Relaxed structures from a DFT study of Cu substituting for Al at the coincidence interface of RuAl(110) with N-terminated TiN(111)

They can include metastable forms and reference structures, such as a clean host or a free molecule. Learned potentials proposed many of the starting structures, and made any amorphous part.

A periodic cell (Al77CuN84Ru78Ti63), relaxed in r2SCAN with the first 68 atoms held:
303
Lattice="-2.9827 8.4365 0 -17.8964 -4.2182 0 0.0428 -0.6317 20.9972" pbc="T T T"
Ti -6.276 -0.769 17.341
Ti -1.321 0.802 17.264
Ti -15.205 1.019 17.34
Ti -4.257 1.421 17.283
Ti -18.213 1.636 17.342
Ti -11.225 5.445 17.327
Ti -3.301 6.458 17.33
Ti -16.229 -4.036 17.393
Ti -11.24 -2.417 17.398
Ti -17.233 -1.185 17.447
Ti -9.238 -0.168 17.371
Ti -12.188 0.432 17.402
Ti -7.21 2.055 17.411
Ti -16.2 3.789 17.416
Ti -5.223 4.242 17.444
Ti -8.235 4.855 17.353
Ti -6.272 7.06 17.384
Ti -14.247 -1.791 17.511
Ti -10.185 2.658 17.452
Ti -13.209 3.204 17.458
Ti -2.273 3.633 17.485
N -17.883 -4.485 18.329
N -19.894 1.172 18.316
N -3.921 3.05 18.325
N -17.866 3.3 18.32
N -6.909 3.782 18.322
N -18.877 -1.853 18.401
N -2.942 0.342 18.428
N -14.887 2.618 18.404
N -9.933 4.431 18.433
N -4.916 5.973 18.383
N -15.898 -2.361 18.492
N -10.828 -0.698 18.526
N -16.986 0.495 18.493
N -5.899 0.877 18.505
N -8.864 1.602 18.53
N -11.845 2.06 18.506
N -12.892 4.904 18.521
N -12.853 -2.908 18.565
N -7.933 -1.406 18.616
N -13.88 -0.031 18.613
N -7.905 6.545 18.618
Ru -12.301 -0.96 19.931
Ru -15.267 -0.964 19.99
Ru -9.402 -0.799 20.03
Ru -6.415 -0.804 19.986
Al -1.974 1.276 20.005
Ru -18.279 -0.886 20.083
Ru -3.489 -0.833 20.1
Al -13.861 1.266 20.127
Ru -9.4 3.31 20.069
Ru -12.399 3.364 20.076
Al -10.833 5.459 20.068
Al -16.813 -3.007 20.161
Al -10.811 -3.02 20.215
Al -19.839 1.221 20.199
Al -16.813 1.253 20.227
Al -10.934 1.277 20.153
Al -7.927 1.266 20.227
Al -4.974 1.277 20.187
Ru -18.278 3.332 20.22
Ru -3.528 3.348 20.229
Ru -15.349 3.351 20.187
Ru -6.46 3.392 20.171
Al -7.901 5.463 20.235
Al -4.966 5.511 20.235
Ru -3.383 7.598 20.181
Al -13.825 -3.034 20.267
Ru -18.414 -2.356 1.166
Ru -15.413 -2.357 1.218
Ru -12.384 -2.333 1.228
Al -16.876 -0.252 1.244
Al -13.911 -0.258 1.244
Ru -15.366 1.836 1.181
Ru -12.415 1.836 1.158
Ru -9.45 1.835 1.207
Ru -18.373 1.868 1.206
Ru -6.461 1.866 1.218
Ru -3.458 1.895 1.18
Al -13.867 3.974 1.246
Al -10.921 3.968 1.207
Ru -12.387 6.114 1.185
Ru -9.463 6.098 1.155
Ru -6.481 6.096 1.246
Ru -3.48 6.086 1.212
Al -10.933 -0.243 1.263
Al -7.915 -0.238 1.277
Al -4.969 -0.229 1.271
Al -2.029 -0.238 1.259
Al -19.902 3.973 1.307
Al -16.865 3.975 1.318
Al -7.983 3.974 1.271
Al -4.993 3.989 1.341
Al -1.935 3.987 1.262
Al -16.92 -2.352 3.324
Al -13.901 -2.354 3.34
Al -10.903 -2.354 3.337
Ru -18.382 -0.24 3.348
Ru -15.405 -0.244 3.338
Ru -12.418 -0.244 3.343
Al -19.875 1.876 3.34
Al -16.886 1.871 3.327
Al -13.905 1.862 3.321
Al -10.938 1.861 3.326
Al -7.94 1.864 3.34
Al -4.951 1.875 3.336
Al -1.994 1.872 3.326
Ru -12.408 3.969 3.321
Ru -9.452 3.972 3.331
Al -10.921 6.083 3.325
Al -7.971 6.085 3.332
Al -4.969 6.087 3.346
Ru -9.43 -0.246 3.357
Ru -6.45 -0.239 3.352
Ru -3.481 -0.235 3.357
Ru -18.384 3.983 3.369
Ru -15.379 3.974 3.353
Ru -6.475 3.974 3.368
Ru -3.461 3.979 3.359
Ru -3.493 8.201 3.357
Ru -12.401 -2.354 5.446
Ru -9.429 -2.357 5.444
Ru -18.412 -2.342 5.442
Ru -15.406 -2.348 5.428
Ru -15.409 1.872 5.449
Ru -12.433 1.87 5.432
Ru -9.423 1.871 5.421
Al -4.967 3.986 5.446
Ru -9.443 6.081 5.447
Ru -6.464 6.089 5.448
Al -16.906 -0.236 5.468
Al -13.915 -0.243 5.46
Al -10.928 -0.24 5.455
Al -7.921 -0.24 5.465
Al -4.972 -0.24 5.469
Al -2.01 -0.234 5.462
Ru -18.386 1.881 5.46
Ru -6.439 1.872 5.467
Ru -3.489 1.878 5.473
Al -19.888 3.988 5.458
Al -16.87 3.986 5.476
Al -13.9 3.975 5.474
Al -10.942 3.97 5.462
Al -7.947 3.977 5.461
Al -1.988 3.988 5.461
Ru -3.476 6.095 5.457
Al -10.88 -2.355 7.543
Al -16.925 -2.332 7.476
Al -13.89 -2.339 7.497
Al -13.958 1.863 7.536
Al -10.898 1.857 7.454
Al -7.912 1.869 7.513
Al -2.042 1.879 7.546
Al -10.923 6.069 7.528
Al -7.976 6.078 7.519
Al -4.949 6.105 7.549
Ru -9.409 -0.253 7.552
Ru -6.429 -0.26 7.637
Ru -3.512 -0.269 7.61
Ru -18.44 -0.197 7.604
Ru -15.424 -0.231 7.592
Ru -12.413 -0.236 7.59
Ru -0.527 -0.232 7.569
Al -19.892 1.9 7.558
Al -16.919 1.888 7.555
Al -4.968 1.872 7.605
Ru -12.43 3.948 7.622
Ru -18.381 3.996 7.581
Ru -15.377 3.985 7.638
Ru -9.423 3.977 7.582
Ru -6.423 4.009 7.607
Ru -3.496 4.01 7.585
Al -19.928 4.061 9.533
Ru -12.464 -2.382 9.618
Ru -18.421 -2.313 9.595
Ru -15.477 -2.323 9.575
Al -10.877 -0.298 9.56
Al -16.949 -0.242 9.567
Al -13.909 -0.225 9.596
Al -7.935 -0.25 9.56
Al -2.064 -0.194 9.569
Ru -9.379 1.813 9.62
Ru -12.317 1.861 9.569
Al -10.869 3.925 9.613
Al -7.915 3.945 9.585
Al -16.939 4.008 9.64
Al -2.051 3.984 9.636
Ru -9.372 -2.392 9.698
Al -5.012 -0.265 9.723
Ru -3.448 1.846 9.741
Ru -15.473 1.878 9.717
Ru -6.461 1.901 9.708
Cu -4.866 3.95 9.658
Ru -18.492 1.968 9.79
Al -13.875 3.936 9.792
Ru -9.436 6.008 9.808
Ru -6.417 5.985 9.756
Ru -3.545 6.231 9.911
N -7.935 -1.336 11.177
N -1.957 5.224 11.186
N -7.9 6.624 11.164
N -2.973 8.087 11.249
N -2.935 0.309 11.275
N -16.744 0.487 11.312
N -5.899 0.788 11.346
N -3.953 3.107 11.34
N -17.837 3.341 11.306
N -7.004 3.608 11.285
N -9.945 4.332 11.292
N -5.032 5.922 11.266
N -18.836 -1.656 11.41
N -10.928 -0.768 11.41
N -14.858 2.838 11.395
N -12.9 4.865 11.368
N -12.87 -2.969 11.468
N -15.861 -2.319 11.481
N -13.841 -0.185 11.479
N -8.94 1.428 11.477
N -11.923 2.158 11.473
Ti -10.621 0.964 12.348
Ti -13.568 1.572 12.314
Ti -5.634 2.563 12.311
Ti -19.482 2.763 12.291
Ti -14.519 -3.423 12.41
Ti -17.52 -2.814 12.376
Ti -9.57 -1.852 12.414
Ti -18.517 -0.04 12.447
Ti -7.604 0.36 12.436
Ti -2.606 1.985 12.368
Ti -16.499 2.169 12.36
Ti -8.635 3.155 12.388
Ti -3.641 4.746 12.379
Ti -6.604 5.381 12.419
Ti -4.592 7.621 12.381
Ti -12.539 -1.255 12.468
Ti -15.517 -0.652 12.456
Ti -4.616 -0.232 12.461
Ti -11.587 3.786 12.514
Ti -14.517 4.402 12.532
Ti -9.57 5.981 12.453
N -18.187 1.655 13.634
N -5.276 4.229 13.627
N -3.286 6.449 13.607
N -6.277 7.038 13.642
N -16.216 -4.023 13.673
N -11.215 -2.378 13.749
N -14.205 -1.809 13.747
N -17.192 -1.185 13.692
N -6.275 -0.791 13.679
N -9.246 -0.186 13.713
N -12.22 0.427 13.74
N -1.305 0.833 13.651
N -15.197 1.043 13.699
N -4.285 1.439 13.662
N -7.257 2.024 13.677
N -10.24 2.627 13.718
N -13.21 3.227 13.745
N -2.284 3.659 13.655
N -16.2 3.835 13.737
N -8.252 4.839 13.65
N -11.224 5.467 13.692
Ti -17.864 -4.543 14.822
Ti -2.969 0.256 14.848
Ti -15.876 -2.309 14.936
Ti -18.873 -1.711 14.874
Ti -7.902 -1.321 14.906
Ti -10.859 -0.722 14.928
Ti -13.872 -0.132 14.938
Ti -16.865 0.492 14.899
Ti -5.946 0.881 14.881
Ti -19.861 1.114 14.862
Ti -8.918 1.496 14.93
Ti -11.899 2.096 14.938
Ti -14.858 2.699 14.929
Ti -3.942 3.107 14.86
Ti -17.855 3.289 14.867
Ti -6.929 3.706 14.867
Ti -9.896 4.329 14.91
Ti -4.979 5.927 14.863
Ti -7.943 6.53 14.889
Ti -12.888 -2.907 14.98
Ti -12.872 4.944 14.954
N -1.64 -0.855 16.047
N -14.531 -3.436 16.129
N -17.532 -2.853 16.063
N -4.616 -0.258 16.103
N -18.535 -0.061 16.101
N -7.59 0.372 16.144
N -13.546 1.545 16.15
N -2.629 1.977 16.053
N -16.538 2.162 16.107
N -5.605 2.58 16.079
N -19.528 2.79 16.052
N -8.581 3.184 16.115
N -11.557 3.763 16.141
N -3.619 4.777 16.055
N -6.593 5.395 16.077
N -9.566 6.001 16.111
N -9.565 -1.829 16.154
N -12.553 -1.249 16.189
N -15.543 -0.677 16.168
N -10.564 0.976 16.161
N -14.526 4.361 16.158

A slab (Al77CuN84Ru78Ti63), relaxed in r2SCAN with the first 68 atoms held:
303
Lattice="-2.9827 8.4365 0 -17.8964 -4.2182 0 0 0 32.23" pbc="T T F"
Ti -1.321 0.802 12.336
Ti -6.276 -0.769 12.412
Ti -9.238 -0.168 12.442
Ti -15.205 1.019 12.412
Ti -4.257 1.421 12.355
Ti -18.213 1.636 12.414
Ti -8.235 4.855 12.425
Ti -11.225 5.445 12.398
Ti -3.301 6.458 12.401
Ti -11.24 -2.417 12.469
Ti -17.233 -1.185 12.519
Ti -12.188 0.432 12.473
Ti -7.21 2.055 12.483
Ti -10.185 2.658 12.524
Ti -13.209 3.204 12.53
Ti -16.2 3.789 12.487
Ti -5.223 4.242 12.515
Ti -19.212 4.401 12.464
Ti -6.272 7.06 12.455
Ti -14.247 -1.791 12.582
Ti -2.273 3.633 12.556
N -3.921 3.05 13.396
N -17.866 3.3 13.392
N -6.909 3.782 13.394
N -1.998 5.39 13.387
N -2.969 8.17 13.4
N -2.942 0.342 13.499
N -0.981 2.365 13.473
N -14.887 2.618 13.476
N -9.933 4.431 13.505
N -4.916 5.973 13.455
N -12.853 -2.908 13.636
N -15.898 -2.361 13.563
N -10.828 -0.698 13.597
N -16.986 0.495 13.564
N -5.899 0.877 13.577
N -8.864 1.602 13.601
N -11.845 2.06 13.577
N -12.892 4.904 13.593
N -7.933 -1.406 13.687
N -13.88 -0.031 13.684
N -7.905 6.545 13.69
Ru -12.301 -0.96 15.003
Ru -15.267 -0.964 15.062
Ru -9.402 -0.799 15.101
Ru -6.415 -0.804 15.058
Al -1.974 1.276 15.077
Ru -9.4 3.31 15.141
Ru -12.399 3.364 15.148
Al -10.833 5.459 15.139
Al -16.813 -3.007 15.232
Ru -18.279 -0.886 15.155
Al -13.861 1.266 15.199
Al -10.934 1.277 15.225
Ru -6.46 3.392 15.242
Ru -6.472 7.604 15.171
Al -13.825 -3.034 15.338
Al -16.813 1.253 15.299
Al -7.927 1.266 15.298
Al -4.974 1.277 15.258
Ru -18.278 3.332 15.291
Ru -3.528 3.348 15.3
Ru -15.349 3.351 15.258
Al -13.794 5.417 15.286
Al -1.943 5.439 15.27
Al -7.901 5.463 15.307
Al -4.966 5.511 15.307
Ru -3.383 7.598 15.253
N -15.862 -2.292 6.54
N -7.933 -1.293 6.541
N -2.956 0.32 6.5
N -16.857 0.518 6.537
N -5.948 0.92 6.52
N -8.926 1.518 6.549
N -0.954 2.532 6.512
N -3.948 3.133 6.51
N -17.85 3.334 6.534
N -6.938 3.728 6.522
N -9.921 4.325 6.541
N -1.95 5.341 6.513
N -4.942 5.94 6.506
N -7.933 6.539 6.517
N -2.943 8.157 6.506
N -12.888 -2.899 6.559
N -10.908 -0.69 6.56
N -13.879 -0.088 6.559
N -11.899 2.116 6.563
N -14.872 2.724 6.558
N -12.898 4.93 6.558
Ti -2.617 2.021 7.247
Ti -4.607 7.642 7.237
Ti -14.542 -3.408 7.305
Ti -17.524 -2.8 7.264
Ti -9.581 -1.806 7.302
Ti -12.555 -1.202 7.317
Ti -15.535 -0.595 7.3
Ti -4.616 -0.193 7.251
Ti -18.522 0.011 7.269
Ti -7.596 0.406 7.293
Ti -10.57 1.006 7.322
Ti -13.549 1.608 7.317
Ti -16.532 2.216 7.289
Ti -5.604 2.621 7.268
Ti -19.516 2.821 7.255
Ti -8.589 3.218 7.293
Ti -11.571 3.817 7.309
Ti -14.55 4.422 7.316
Ti -3.614 4.831 7.262
Ti -6.6 5.427 7.264
Ti -9.584 6.027 7.278
N -17.191 -1.182 8.83
N -6.275 -0.771 8.814
N -9.256 -0.168 8.844
N -1.297 0.83 8.791
N -4.285 1.433 8.797
N -18.181 1.626 8.824
N -7.264 2.036 8.829
N -2.278 3.647 8.799
N -16.195 3.842 8.845
N -5.276 4.247 8.796
N -19.182 4.445 8.815
N -8.262 4.843 8.814
N -11.241 5.443 8.837
N -3.276 6.45 8.797
N -6.273 7.053 8.795
N -11.236 -2.388 8.858
N -14.208 -1.79 8.858
N -12.23 0.42 8.86
N -15.201 1.017 8.852
N -10.243 2.634 8.852
N -13.215 3.234 8.858
Ti -2.968 0.285 9.872
Ti -16.839 0.489 9.937
Ti -5.959 0.9 9.931
Ti -0.97 2.509 9.912
Ti -3.957 3.105 9.932
Ti -17.835 3.294 9.937
Ti -6.926 3.719 9.95
Ti -9.91 4.326 9.944
Ti -1.953 5.312 9.923
Ti -4.971 5.922 9.925
Ti -7.962 6.53 9.937
Ti -2.923 8.119 9.873
Ti -12.879 -2.907 9.996
Ti -15.857 -2.313 9.978
Ti -7.938 -1.312 9.962
Ti -10.868 -0.715 9.985
Ti -13.838 -0.126 9.98
Ti -8.911 1.513 9.995
Ti -11.892 2.108 9.993
Ti -14.867 2.702 9.97
Ti -12.897 4.931 9.97
N -17.524 -2.856 11.131
N -2.616 1.968 11.119
N -19.529 2.787 11.119
N -3.614 4.774 11.132
N -6.596 5.405 11.148
N -4.628 7.589 11.108
N -9.574 -1.839 11.206
N -12.56 -1.253 11.249
N -15.541 -0.675 11.231
N -4.615 -0.253 11.157
N -18.524 -0.066 11.171
N -7.584 0.37 11.21
N -10.566 0.978 11.226
N -13.549 1.544 11.21
N -16.536 2.158 11.172
N -5.601 2.583 11.156
N -8.591 3.195 11.188
N -11.568 3.766 11.205
N -14.531 4.357 11.218
N -17.51 4.993 11.195
N -9.571 6.003 11.164
Ru -15.321 1.202 17.25
Ru -12.37 1.204 17.226
Ru -0.472 1.23 17.236
Ru -9.418 5.471 17.226
Ru -15.368 -2.989 17.286
Al -16.831 -0.885 17.313
Al -13.863 -0.889 17.312
Al -10.889 -0.873 17.332
Al -7.874 -0.866 17.349
Al -4.925 -0.86 17.341
Ru -18.329 1.232 17.277
Ru -9.405 1.207 17.276
Ru -6.417 1.235 17.29
Ru -3.414 1.262 17.251
Al -13.822 3.344 17.315
Al -10.876 3.339 17.274
Al -7.935 3.343 17.343
Al -1.893 3.353 17.336
Ru -15.324 5.474 17.298
Ru -12.341 5.488 17.253
Ru -6.435 5.464 17.318
Ru -3.436 5.452 17.287
Al -4.968 7.566 17.327
Al -19.858 3.34 17.374
Al -16.82 3.342 17.385
Al -4.945 3.356 17.416
Al -16.868 -2.984 19.392
Al -13.865 -2.985 19.407
Ru -18.332 -0.872 19.419
Ru -15.355 -0.876 19.406
Ru -12.371 -0.873 19.42
Ru -9.392 -0.871 19.433
Ru -6.405 -0.865 19.427
Al -16.837 1.24 19.395
Al -13.856 1.237 19.389
Al -10.89 1.236 19.394
Al -7.907 1.237 19.412
Al -4.904 1.246 19.405
Al -1.935 1.241 19.395
Ru -15.337 3.348 19.416
Ru -12.359 3.344 19.386
Ru -9.404 3.344 19.402
Ru -6.428 3.343 19.447
Ru -3.413 3.347 19.441
Ru -18.342 3.351 19.435
Al -13.841 5.453 19.407
Al -10.873 5.459 19.398
Al -7.924 5.457 19.406
Al -4.923 5.454 19.421
Al -1.934 5.461 19.414
Ru -6.414 7.572 19.43
Ru -3.444 7.57 19.429
Ru -15.362 -2.981 21.522
Al -16.838 -0.87 21.529
Al -13.866 -0.874 21.531
Al -10.883 -0.871 21.545
Al -7.9 -0.864 21.54
Al -4.923 -0.863 21.54
Ru -18.331 1.239 21.529
Ru -15.352 1.238 21.519
Ru -12.377 1.23 21.515
Ru -9.392 1.233 21.521
Ru -6.407 1.244 21.532
Ru -3.424 1.246 21.537
Ru -0.443 1.241 21.532
Al -19.835 3.345 21.528
Al -16.84 3.349 21.516
Al -13.851 3.348 21.503
Al -10.885 3.348 21.508
Al -7.916 3.35 21.529
Al -4.919 3.354 21.532
Al -1.927 3.353 21.535
Ru -15.356 5.463 21.518
Ru -12.364 5.465 21.52
Ru -9.392 5.463 21.531
Ru -6.418 5.461 21.536
Ru -3.429 5.459 21.537
Al -4.922 7.569 21.538
Al -16.839 -2.98 23.639
Al -13.867 -2.987 23.612
Ru -18.328 -0.871 23.624
Ru -15.34 -0.874 23.628
Ru -6.424 -0.859 23.637
Al -16.835 1.233 23.633
Al -13.865 1.239 23.613
Al -10.887 1.248 23.59
Al -4.926 1.246 23.644
Al -1.932 1.243 23.646
Al -7.901 1.252 23.621
Ru -18.331 3.343 23.621
Ru -15.35 3.345 23.61
Ru -12.373 3.351 23.606
Ru -9.399 3.355 23.619
Ru -6.417 3.359 23.628
Ru -3.428 3.353 23.628
Al -13.861 5.451 23.588
Al -10.88 5.462 23.622
Al -7.912 5.469 23.645
Al -4.923 5.465 23.641
Al -1.928 5.456 23.636
Ru -6.417 7.576 23.629
Ru -3.423 7.569 23.627
Ru -12.367 -0.873 23.667
Ru -9.4 -0.864 23.671
Ru -18.33 -2.98 25.732
Ru -15.332 -2.983 25.725
Al -16.834 -0.875 25.709
Al -13.834 -0.878 25.74
Al -7.935 -0.854 25.746
Al -4.927 -0.859 25.715
Ru -18.324 1.24 25.726
Ru -15.331 1.227 25.724
Ru -12.343 1.243 25.681
Ru -6.432 1.249 25.731
Ru -3.431 1.247 25.733
Ru -9.43 1.258 25.683
Al -19.819 3.348 25.709
Al -16.824 3.338 25.703
Al -13.853 3.328 25.688
Al -10.898 3.377 25.694
Al -7.924 3.366 25.712
Al -4.926 3.354 25.713
Al -1.926 3.35 25.709
Ru -15.323 5.445 25.676
Ru -12.409 5.462 25.683
Ru -9.417 5.479 25.734
Ru -6.419 5.462 25.733
Ru -3.424 5.46 25.726
Al -4.92 7.571 25.711
Cu -10.885 -0.866 25.755

A slab (Al77CuN84Ru78Ti63), relaxed in r2SCAN with the first 68 atoms held:
303
Lattice="-2.9827 8.4365 0 -17.8964 -4.2182 0 0 0 32.23" pbc="T T F"
Ti -1.321 0.802 12.336
Ti -6.276 -0.769 12.412
Ti -9.238 -0.168 12.442
Ti -15.205 1.019 12.412
Ti -4.257 1.421 12.355
Ti -18.213 1.636 12.414
Ti -8.235 4.855 12.425
Ti -11.225 5.445 12.398
Ti -3.301 6.458 12.401
Ti -11.24 -2.417 12.469
Ti -17.233 -1.185 12.519
Ti -12.188 0.432 12.473
Ti -7.21 2.055 12.483
Ti -10.185 2.658 12.524
Ti -13.209 3.204 12.53
Ti -16.2 3.789 12.487
Ti -5.223 4.242 12.515
Ti -19.212 4.401 12.464
Ti -6.272 7.06 12.455
Ti -14.247 -1.791 12.582
Ti -2.273 3.633 12.556
N -3.921 3.05 13.396
N -17.866 3.3 13.392
N -6.909 3.782 13.394
N -1.998 5.39 13.387
N -2.969 8.17 13.4
N -2.942 0.342 13.499
N -0.981 2.365 13.473
N -14.887 2.618 13.476
N -9.933 4.431 13.505
N -4.916 5.973 13.455
N -12.853 -2.908 13.636
N -15.898 -2.361 13.563
N -10.828 -0.698 13.597
N -16.986 0.495 13.564
N -5.899 0.877 13.577
N -8.864 1.602 13.601
N -11.845 2.06 13.577
N -12.892 4.904 13.593
N -7.933 -1.406 13.687
N -13.88 -0.031 13.684
N -7.905 6.545 13.69
Ru -12.301 -0.96 15.003
Ru -15.267 -0.964 15.062
Ru -9.402 -0.799 15.101
Ru -6.415 -0.804 15.058
Al -1.974 1.276 15.077
Ru -9.4 3.31 15.141
Ru -12.399 3.364 15.148
Al -10.833 5.459 15.139
Al -16.813 -3.007 15.232
Ru -18.279 -0.886 15.155
Al -13.861 1.266 15.199
Al -10.934 1.277 15.225
Ru -6.46 3.392 15.242
Ru -6.472 7.604 15.171
Al -13.825 -3.034 15.338
Al -16.813 1.253 15.299
Al -7.927 1.266 15.298
Al -4.974 1.277 15.258
Ru -18.278 3.332 15.291
Ru -3.528 3.348 15.3
Ru -15.349 3.351 15.258
Al -13.794 5.417 15.286
Al -1.943 5.439 15.27
Al -7.901 5.463 15.307
Al -4.966 5.511 15.307
Ru -3.383 7.598 15.253
N -15.862 -2.291 6.54
N -7.933 -1.292 6.541
N -2.956 0.321 6.501
N -16.857 0.518 6.537
N -5.948 0.921 6.521
N -8.925 1.518 6.55
N -0.954 2.533 6.513
N -3.948 3.134 6.51
N -17.85 3.334 6.534
N -6.938 3.728 6.523
N -9.92 4.326 6.541
N -1.95 5.341 6.513
N -4.942 5.941 6.506
N -7.933 6.54 6.518
N -2.943 8.158 6.506
N -12.888 -2.898 6.559
N -10.907 -0.689 6.56
N -13.879 -0.088 6.559
N -11.898 2.117 6.564
N -14.872 2.724 6.558
N -12.898 4.931 6.558
Ti -2.617 2.022 7.248
Ti -4.607 7.643 7.237
Ti -14.542 -3.407 7.305
Ti -17.524 -2.799 7.264
Ti -9.581 -1.805 7.302
Ti -12.555 -1.201 7.317
Ti -15.535 -0.594 7.3
Ti -4.616 -0.192 7.252
Ti -18.522 0.012 7.269
Ti -7.596 0.407 7.294
Ti -10.57 1.007 7.322
Ti -13.549 1.609 7.317
Ti -16.531 2.217 7.29
Ti -5.604 2.622 7.269
Ti -19.515 2.822 7.255
Ti -8.589 3.219 7.294
Ti -11.571 3.817 7.309
Ti -14.55 4.422 7.317
Ti -3.614 4.832 7.263
Ti -6.6 5.428 7.265
Ti -9.584 6.028 7.278
N -17.191 -1.181 8.83
N -6.275 -0.77 8.814
N -9.256 -0.168 8.844
N -1.297 0.831 8.792
N -4.285 1.434 8.798
N -18.181 1.627 8.824
N -7.264 2.037 8.829
N -2.278 3.647 8.799
N -16.194 3.843 8.845
N -5.275 4.248 8.796
N -19.182 4.446 8.815
N -8.261 4.843 8.814
N -11.241 5.444 8.837
N -3.276 6.45 8.797
N -6.273 7.054 8.796
N -11.236 -2.387 8.858
N -14.208 -1.79 8.858
N -12.23 0.42 8.861
N -15.201 1.017 8.852
N -10.243 2.634 8.852
N -13.215 3.235 8.858
Ti -2.968 0.285 9.873
Ti -16.838 0.49 9.937
Ti -5.96 0.9 9.931
Ti -0.97 2.509 9.912
Ti -3.957 3.105 9.932
Ti -17.835 3.295 9.937
Ti -6.926 3.719 9.95
Ti -9.91 4.327 9.944
Ti -1.953 5.313 9.923
Ti -4.972 5.923 9.925
Ti -7.962 6.53 9.937
Ti -2.924 8.119 9.873
Ti -12.879 -2.907 9.996
Ti -15.857 -2.313 9.977
Ti -7.938 -1.311 9.962
Ti -10.869 -0.714 9.985
Ti -13.838 -0.125 9.98
Ti -8.911 1.514 9.995
Ti -11.892 2.108 9.993
Ti -14.867 2.703 9.969
Ti -12.897 4.932 9.97
N -17.523 -2.856 11.131
N -2.616 1.968 11.119
N -19.529 2.787 11.119
N -3.614 4.775 11.133
N -6.596 5.405 11.148
N -4.628 7.59 11.108
N -9.574 -1.838 11.206
N -12.56 -1.253 11.249
N -15.541 -0.675 11.231
N -4.615 -0.252 11.157
N -18.524 -0.066 11.171
N -7.584 0.371 11.21
N -10.566 0.978 11.226
N -13.549 1.544 11.211
N -16.536 2.158 11.172
N -5.601 2.583 11.156
N -8.591 3.196 11.188
N -11.568 3.767 11.205
N -14.531 4.357 11.218
N -17.511 4.993 11.196
N -9.571 6.003 11.164
Ru -15.32 1.201 17.25
Ru -12.37 1.206 17.229
Ru -0.47 1.228 17.234
Ru -3.414 1.259 17.249
Ru -9.418 5.466 17.225
Ru -15.367 -2.991 17.286
Al -16.83 -0.887 17.311
Al -13.862 -0.891 17.31
Al -10.89 -0.874 17.331
Al -7.873 -0.867 17.348
Al -4.925 -0.863 17.34
Ru -18.328 1.231 17.277
Ru -9.406 1.204 17.28
Ru -6.417 1.23 17.291
Al -13.822 3.343 17.314
Al -10.875 3.336 17.276
Al -7.936 3.338 17.345
Al -1.893 3.35 17.334
Ru -3.436 5.45 17.284
Ru -15.322 5.471 17.299
Ru -12.342 5.485 17.252
Ru -6.436 5.46 17.316
Al -4.967 7.564 17.326
Al -19.856 3.338 17.374
Al -16.819 3.34 17.385
Al -4.946 3.352 17.416
Al -16.865 -2.986 19.392
Al -13.862 -2.987 19.408
Ru -18.332 -0.875 19.416
Ru -15.354 -0.878 19.403
Ru -12.373 -0.874 19.416
Ru -9.392 -0.878 19.43
Ru -6.404 -0.874 19.426
Al -16.835 1.237 19.395
Al -13.851 1.235 19.392
Al -10.889 1.233 19.399
Al -7.911 1.232 19.415
Al -4.907 1.241 19.402
Al -1.935 1.237 19.39
Ru -18.34 3.348 19.435
Ru -15.334 3.345 19.417
Ru -12.361 3.345 19.387
Ru -9.405 3.344 19.407
Ru -6.43 3.337 19.448
Ru -3.413 3.342 19.437
Al -4.922 5.45 19.414
Al -13.839 5.452 19.411
Al -10.877 5.455 19.393
Al -7.926 5.452 19.405
Al -1.934 5.457 19.41
Ru -6.414 7.567 19.427
Ru -3.443 7.567 19.426
Ru -15.357 -2.985 21.525
Al -16.841 -0.873 21.522
Al -13.867 -0.878 21.52
Al -10.878 -0.878 21.526
Al -7.898 -0.863 21.533
Al -4.923 -0.874 21.535
Ru -18.333 1.235 21.525
Ru -15.349 1.235 21.518
Ru -12.377 1.231 21.523
Ru -9.396 1.233 21.532
Ru -6.405 1.237 21.532
Ru -3.424 1.239 21.527
Ru -0.443 1.237 21.526
Al -19.835 3.343 21.525
Al -16.838 3.344 21.518
Al -13.846 3.346 21.513
Al -10.888 3.333 21.519
Al -7.922 3.347 21.53
Al -4.916 3.347 21.528
Al -1.929 3.348 21.53
Ru -15.348 5.453 21.52
Ru -12.343 5.454 21.54
Ru -9.421 5.455 21.543
Ru -6.418 5.454 21.523
Ru -3.431 5.455 21.532
Al -4.922 7.564 21.532
Al -16.844 -2.983 23.631
Al -13.86 -2.983 23.628
Ru -18.336 -0.873 23.619
Ru -15.351 -0.876 23.618
Ru -12.371 -0.869 23.615
Ru -9.388 -0.885 23.629
Ru -6.412 -0.887 23.633
Al -16.841 1.233 23.625
Al -13.864 1.234 23.627
Al -10.89 1.246 23.623
Al -7.899 1.227 23.625
Al -4.914 1.24 23.633
Al -1.934 1.24 23.633
Ru -18.332 3.342 23.616
Ru -15.347 3.34 23.611
Ru -6.415 3.339 23.618
Ru -3.429 3.349 23.623
Ru -12.369 3.365 23.623
Ru -9.401 3.359 23.626
Al -13.876 5.456 23.617
Cu -10.882 5.456 23.648
Al -7.889 5.455 23.623
Al -4.924 5.456 23.635
Al -1.934 5.456 23.63
Ru -6.413 7.572 23.622
Ru -3.428 7.566 23.622
Ru -15.35 -2.983 25.724
Al -16.844 -0.875 25.704
Al -13.86 -0.873 25.704
Al -10.892 -0.872 25.706
Al -7.904 -0.889 25.715
Al -4.909 -0.871 25.715
Ru -18.332 1.239 25.718
Ru -15.354 1.238 25.721
Ru -12.369 1.243 25.715
Ru -9.393 1.235 25.703
Ru -6.414 1.229 25.715
Ru -3.424 1.24 25.727
Ru -0.443 1.236 25.723
Al -19.828 3.345 25.702
Al -16.841 3.349 25.699
Al -13.871 3.343 25.707
Al -7.896 3.343 25.705
Al -4.923 3.346 25.707
Al -10.883 3.362 25.711
Al -1.931 3.35 25.705
Ru -15.349 5.454 25.727
Ru -12.391 5.455 25.692
Ru -9.377 5.455 25.695
Ru -6.417 5.451 25.734
Ru -3.429 5.454 25.725
Al -4.92 7.559 25.707
